DFT results

DFT (r2SCAN) run on Cu3TaSe2S2 in Cmm2 finished: volume = 22 Å³/atom
DFT (PBEsol) run on K2RhF6 in P-3m1, (10-10) surface, 4.9 Å film finished: density of states within about 0.2 eV of the Fermi level = 0.798 states/eV per atom, spin polarisation near the Fermi level = -97.75 %, largest spin moment on one atom = 0.527 μB